Calculated properties

Task: estimate the Boltzmann equation in r2SCAN result for Al9Bi2CaSb7Te (R3m).
Answer: share of the lattice thermal conductivity that is tunnelling between modes at 300 K by the Boltzmann equation in r2SCAN 2.33 %, mean width of the phonons, as a share of their frequency, in r2SCAN at 300 K 0.4 % and mean lattice thermal conductivity at 300 K by the Boltzmann equation in r2SCAN 13.34 W/(m K)